Calculated properties

[DFT (r2SCAN)] Rb2DyP5O15 (Cc): heat of formation = -2.61 eV/atom
[Eliashberg theory (on r2SCAN's linear response, with PBEsol's spin-orbit correction)] Sc2BiP (R-3m): r2SCAN electronic specific heat coefficient γ, including any spin-orbit correction = 3.36 mJ/(mol K²), superconducting transition temperature from anisotropic Eliashberg theory in r2SCAN, including any correction for spin-orbit coupling = 0.0 K, total EPC strength = 0.21, Tc (isotropic Migdal–Eliashberg) = 0.0 K, λ × mean-squared phonon energy from r2SCAN (SOC correction included, if any) = 122 meV², r2SCAN logarithmically averaged phonon energy ħω_log, with the spin-orbit coupling correction if any = 18.8 meV
[r2SCAN+rVV10] Ca2AsCl (R-3m): r2SCAN Boltzmann-transport lattice thermal conductivity κl along the best-conducting direction at 300 K = 1.76 W/(m K)
[the bands' velocities (r2SCAN, with PBEsol's spin-orbit correction)] CaAuSn (Imm2): unscreened free-carrier plasma energy (r2SCAN meta-GGA, any SOC correction included) = 3.39 eV